{"compound": "O-deficient monoclinic Hf0.25Zr0.75O2 (P21/c) with 4.69% of O sites vacant and uncompensated", "system": "unstressed, disorder represented by a single Zr24Hf8O61 quasirandom cell", "method": "r²SCAN", "remark": "not checked against measurements", "energy relative to the polar Pca21 phase [meV per formula unit]": -43.2}
{"compound": "reaction iPr-amd* → CH3CH(CH3)NC(CH2)NCH(CH3)CH3* + H* on Si-terminated CoSi2(111)", "system": "iPr-amd: N,N'-diisopropylacetamidinate", "method": "RPBE//rev-vdW-DF2", "activation barrier from the adsorbed reactant [eV]": 0.88}
{"compound": "H diffusion toward the bulk at the Pd(100) surface", "system": "1.6 H atoms/nm², from the lowest-energy site within 2.15 Å below the surface to the lowest-energy site at a depth of 2.15–4.3 Å", "method": "BEEF-vdW on rescaled rev-vdW-DF2 geometries", "overall barrier (without zero-point energy) [eV]": 0.20}
{"compound": "HfSi2", "space_group": "Cmcm, no. 63", "system": "vacancy-mediated Si self-diffusion jump, 3.4 Å hop, Δr = (0, -0.2, -0.5) in fractional coordinates, Si 4c site (NN Si, 2.58 Å) → Si 4c site (NN Si, 2.39 Å)", "method": "PBEsol + a wind-force scattering model", "remark": "the same calculation in r2SCAN missed its lab check; its sign is often wrong in transition metals", "electron-wind coefficient K, the wind's effective charge times the resistivity (negative if pushed along the electron flow) (current along the jump) [μΩ cm]": -47}
{"compound": "gaseous GaC5Cl2H11O2 in the saturated vapor over solid Ga2(mmp)2Cl4", "system": "crystalline molecular solid, P21/c symmetry, primitive-cell Z = 2", "method": "r2SCAN-D4//rev-vdW-DF2", "remark": "the same calculation in rev-vdW-DF2 missed its lab check on differences between like compounds; melting and decomposition are ignored; this method overstates metal-organics' vapor pressures, on average over tenfold", "mole fraction (at the temperature where the vapor pressure is 1 Torr)": 0.0013}
{"compound": "InGaZnO4", "space_group": "P2/m, no. 10", "system": "(N_O + F_O) complex, Ga and Zn ordered in rows, charge +1, spin 1/2, on the O site with 2 Ga and 2 Zn at a mean 2.03 Å and the O site with 3 In and 1 Zn at a mean 2.12 Å, about Cs symmetry, nucleus: Ga with 4 O at 1.87 to 2.21 Å and 1 N at 1.92 Å, 1.92 Å from the atom with the most spin, mean of 2 alike", "method": "r2SCAN on HSE06 geometries", "remark": "the isotropic part lacks core polarization; in a test radical the isotropic part was over 25% off the all-electron value", "isotropic ⁶⁹Ga hyperfine coupling a [MHz]": -127, "axial ⁶⁹Ga hyperfine coupling b (A∥ = a + 2b) [MHz]": 1.62}
{"compound": "gas-phase reaction TaF4(NHtBu) → TaF4 + NHtBu", "method": "PBE0-D3(BJ)", "Ta-N distance to the leaving ligand in the reactant [Å]": 1.932, "total Wiberg-Mayer bond order to the leaving ligand": 1.16, "relaxed force constant of the bond that breaks [N/m]": 415, "Bader charge on the leaving ligand in the reactant [e]": -0.40, "electronic dissociation energy to unrelaxed fragments [kJ/mol]": 449}
{"compound": "one He atom on free-standing monolayer h-BN with a triangular nine-atom hole (six B and three N) whose 9 rim atoms each carry one H", "method": "RPBE-D3(0) on r2SCAN+rVV10 geometries", "remark": "r2SCAN+rVV10 missed its lab check on the few such cases measured; partly strain, at r2SCAN+rVV10's lattice constant; this method shows no barrier at that structure", "barrier to pass through the sheet from its physisorption well [eV]": -0.008}
{"compound": "aniline adsorbed on bare W(110)", "system": "coverage 0.88 per nm², intact", "method": "rev-vdW-DF2", "shortest bond from adsorbate C to surface W [Å]": 2.21}
{"compound": "polar orthorhombic (Pca21) Hf0.5Zr0.5O2 with Tb on 12.5% of the cation sites and compensating vacancies on 3.12% of the O sites", "system": "stress-free, one quasi-random Hf14Zr14Tb4O62 cell, single domain, axis 1 the long one and 3 along the polarization as counted from fluorite", "method": "GGA-PBEsol", "remark": "not checked against measurements; functionals disagree widely", "piezoelectric constant d33 [pm/V]": -1.3, "piezoelectric constant d33,f of a clamped film (along c) [pm/V]": -1.67}
{"compound": "the reaction CH4* → CH3* + H* on Ni(111)", "method": "rev-vdW-DF2", "remark": "this method missed its lab check", "activation barrier from the adsorbed reactant [eV]": 0.78, "energy of the transition state relative to the gas-phase reactant [eV]": 0.65}
{"compound": "the intermediate in the aqueous cleavage of the In-O bond of In(OH)2(H2O)-OGa(OH)2(H2O) (a cluster model of an oxide of In, Ga, Zn or Sn, such as IGZO or ITO) by F⁻", "system": "3 further explicit waters, etchant at 1 mol/L, a path on which the metal first binds the new group; at this point: with the bond whole and a new group other than water on the metal", "method": "B3LYP-D4/C-PCM", "In-O distance (bond to the leaving group) [Å]": 2.250, "In-F distance (new bond) [Å]": 2.089, "angle between the new bond and the bond to the leaving group [degrees]": 170}
{"compound": "reaction MoO2Cl(OH)(g) → MoOCl(OH)(g) + O(g)", "method": "ωB97M-V//ωB97X-D3(BJ)", "remark": "not checked against measurements; unsure, as CCSD(T) disagrees", "bond dissociation energy at 0 K [eV]": 5.98}
{"compound": "the aqueous cleavage of the Si-O bond of Si(OH)2-O in the ring Si(OH)2O(Si(OH)2O)3 (a cluster model of SiO2) by water", "system": "3 further explicit waters, in pure water, associative path", "method": "ωB97M-V/SMD//B3LYP-D4", "remark": "this method missed its lab check", "Gibbs energy of the product complex relative to the separated reactants (25 °C) [kJ/mol]": 7.2}
{"compound": "gaseous SiOFBr", "system": "name: bromofluorooxosilicon", "method": "ωB97X-D3(BJ)", "harmonic wavenumber (mode 1 of 6 in ascending order) [cm-1]": 220, "harmonic wavenumber (mode 2 of 6 in ascending order) [cm-1]": 285, "harmonic wavenumber (mode 3 of 6 in ascending order) [cm-1]": 321, "harmonic wavenumber (mode 4 of 6 in ascending order) [cm-1]": 488, "harmonic wavenumber (mode 5 of 6 in ascending order) [cm-1]": 912, "harmonic wavenumber (mode 6 of 6 in ascending order) [cm-1]": 1322}
{"compound": "gaseous TiCl3(OtBu)", "system": "name: (tert-butoxo)trichlorotitanium", "method": "ωB97X-D3(BJ)", "zero-point energy [eV]": 3.567}
{"compound": "thermal ALD of RhAl on Al/Rh-terminated RhAl(110) from Rh(C2H4)2Cp, then AlH(CH3)2", "system": "doses: 10 Pa for 2 s then 100 Pa for 10 s, with 5 s purges", "method": "a mean-field microkinetic model on optB88-vdW//rev-vdW-DF2 (worse than guessing on published processes)", "remark": "this model missed its lab check; the model has no sink for the precursor's carbon, so any that stays limits growth; no growth of RhAl, with solid C favoured; that may be false, as this functional puts deposition too far uphill", "net Al growth per cycle (100 °C) [atoms/nm²]": 0.00, "net Rh growth per cycle (100 °C) [atoms/nm²]": 0.00}
{"compound": "a-InGaZnO (In:Ga:Zn = 1:1:2)", "system": "O atom (bonded to 4 Zn at 1.95 to 2.14 Å), pristine structure from quench run 2", "method": "LAK on r2SCAN geometries", "remark": "such values missed their lab check; a learned potential made the glass", "quadrupole coupling C_Q of ¹⁷O [MHz]": 3.14}
{"compound": "SiBCN (amorphous, 8 at% H, model formula Si28B24N54C8H10)", "system": "reaction Si-N + H2O → Si-OH + H-N of one molecule with one Si-N bond, on average for 3 bonds taken as representative", "method": "PBE0-D3(BJ) on r2SCAN+rVV10 geometries", "remark": "barely checked against measurements; the glass is a bond-switching model; this glass's gap and easiest reactions may be those of defects; probably about 0.2 eV too low, to judge by coupled cluster on molecules; many such bonds gave no path; at some sites the attacked bond doesn't fully break", "transition-state energy (relative to the free gas and the empty glass) [eV]": 1.99}
{"compound": "Zr3Te", "space_group": "I-4, no. 82", "system": "r²SCAN geometry", "method": "r2SCAN + Boltzmann transport with a constant mean free path", "remark": "not checked against measurements", "transverse orbital magnetoresistance Δρ/ρ (averaged over three axes, with field times mean free path at 100 T nm) [%]": 3.2, "transverse orbital magnetoresistance Δρ/ρ (averaged over three axes, with field times mean free path at 1000 T nm) [%]": 86, "longitudinal orbital magnetoresistance Δρ/ρ (averaged over three axes, with field times mean free path at 100 T nm) [%]": 1.4, "longitudinal orbital magnetoresistance Δρ/ρ (averaged over three axes, with field times mean free path at 1000 T nm) [%]": 23}
{"compound": "first transition state in the aqueous cleavage of the Si-C bond of Si(OH)F2-CH3 (a cluster model of a low-k organosilicate) by F⁻", "system": "3 further explicit waters, etchant at 1 mol/L, associative path; at this point: Si-F forms", "method": "ωB97M-V/SMD//B3LYP-D4", "Si-C Wiberg bond order (bond to the leaving group)": 0.80, "intrinsic atomic orbital charge on the central Si [e]": 1.92, "intrinsic atomic orbital charge on the leaving C [e]": -0.94, "Si-F Wiberg bond order (forming bond)": 0.18}
{"compound": "diamond cubic Si", "space_group": "Fd-3m, no. 227", "system": "Er_Si defect, using elemental reference phases for the atomic chemical potentials", "method": "r2SCAN with HSE06 band edges", "remark": "not converged with the cell's size; the guest's 4f shell is frozen; not checked against measurements", "formation energy with Fermi level in mid gap [eV]": 2.46, "most stable charge with Fermi level in mid gap [e]": 0.00}
{"compound": "[Cu(H2O)6]²⁺(aq) + C3H4N2(aq) ⇌ [Cu(C3H4N2)(H2O)5]²⁺(aq) + H2O", "system": "ligand, in any protonation state: pyrazole", "method": "ωB97M-V/C-PCM//B3LYP-D4 with no outer waters", "remark": "the same calculation in ωB97M-V/SMD missed its lab check", "log10 of the binding constant at 25 °C": 5.8}
{"compound": "non-crystalline Si3N4 with 4.3 surface NH2 and 4.3 surface NH per square nanometer", "system": "reaction Ru(chd)(CO)3 → RuC9H8O3(NH2)* (in which the surface's Si-N bond parts, with what it took from the surface in brackets; Ru(chd)(CO)3 = tricarbonyl(1,3-cyclohexadiene)ruthenium) at a full inhibitor layer of acetylacetone (enol) (bound by Hacac + NH2* → C5H7O2* + NH3; 3.4 per nm²), surface cell area 1.16 nm², p = 10 Pa", "method": "transition-state theory on r2SCAN+rVV10", "remark": "not checked against measurements; from a constrained structure, not a true saddle; its edge-sharing tetrahedra may be unusually reactive; one patch of a glass that a learned potential made; the slab has a lower form; with estimated vibrations", "log10 of the prefactor of the reaction from the adsorbed state in s⁻¹ (250 °C)": 11.2, "log10 of the rate constant of the reaction from the adsorbed state in s⁻¹ (250 °C)": -31.9}
{"compound": "isolated neutral O–Sr diatomic system", "system": "spin-polarized (unrestricted), lowest state found", "method": "scalar-relativistic ωB97M-V", "remark": "unlike r2SCAN's", "net number of unpaired spins (0.35 Å apart)": 0.00, "net number of unpaired spins (0.5 Å apart)": 0.00}
{"compound": "WC", "space_group": "P-6m2, no. 187", "system": "Mn_W defect", "method": "PBEsol on r2SCAN geometries", "remark": "not checked against measurements", "solution energy (against bulk Mn and bulk W) [eV]": 1.09}
{"compound": "reaction chain-C6* → CCCCC* + C* on Al/Co-terminated CoAl(110)", "system": "chain-C6: a chain of bare carbon atoms", "method": "r2SCAN+rVV10//rev-vdW-DF2", "remark": "not checked against measurements; the slab's lower magnetic state isn't used", "reaction energy (each species adsorbed separately) [eV]": -0.12}
{"compound": "bare m-HfO2(-111) surface", "system": "F atom (bonded to C, and to Hf of the surface) of intact adsorbed hexafluoroacetylacetone (enol), areal coverage of 0.76 per square nanometer", "method": "PBEsol ΔSCF on r2SCAN+rVV10 geometries", "remark": "its lab check passed, but had no case like this; at best metastable, as a reacted form is lower", "core-level F 1s binding energy (from the vacuum level of the adsorbate-free surface, calibrated to one measured line) [eV]": 692.86}
{"compound": "hydrogen-terminated germanium (111) with one Ge-H bond per top-layer atom", "system": "etch step (*Ge)3GeH + NH3(g) → (*Ge)2GeH(NH2) + *GeH (NH3 breaking the Ge-Ge back bond), in-plane cell area of 1.25 nm²", "method": "HSE06-D3(BJ)//r2SCAN+rVV10 with a ωB97M-V cluster correction", "remark": "r2SCAN+rVV10 missed its lab check on barriers", "activation barrier (from the adsorbed state) [eV]": 2.23, "transition-state energy (relative to the separated reactants) [eV]": 2.08, "reverse barrier [eV]": 0.87, "overall barrier (largest rise from any state to a later one) [eV]": 2.23}
{"compound": "wurtzite GaN", "space_group": "P6_3mc, no. 186", "system": "(V_N + Fe_Ga) complex, charge +3, spin 5/2, about C3v symmetry, nucleus: Ga with 4 N at 1.93 to 1.97 Å, 3.29 Å from the atom with the most spin, mean of 6 alike", "method": "HSE", "remark": "the isotropic part lacks core polarization", "principal ⁶⁹Ga hyperfine value (smallest in size) [MHz]": 7.73, "principal ⁶⁹Ga hyperfine value (middle in size) [MHz]": 8.25, "principal ⁶⁹Ga hyperfine value (largest in size) [MHz]": 12.0}
{"compound": "[Cd(H2O)7]²⁺ + C2H3O2⁻ = [Cd(C2H3O2)(H2O)5]⁺ + 2 H2O (aqueous)", "system": "ligand, in any protonation state: acetate", "method": "r2SCAN-D4/SMD//B3LYP-D4 with 12 explicit outer waters", "remark": "the same calculation in ωB97M-V/SMD missed its lab check; the method's mean absolute error on like measurements is 1.9 log units", "log10 of the binding constant at 25 °C": 3.2}
{"compound": "β-ZrF4 (100) surface", "system": "top Zr atom (originally bonded to 6 F) carrying 3 hfac (the surface has 3 F fewer), cell area 1.54 nm²", "method": "r2SCAN+rVV10", "remark": "a state may be metastable; crowded by its periodic images", "Bader charge of the Zr atom [e]": 2.93, "total Bader charge of the ligands [e]": -2.02, "outward displacement of the Zr atom [Å]": 0.18, "length of the Zr atom's shortest bond to the surface [Å]": 2.09, "number of the Zr atom's remaining bonds to the surface": 5}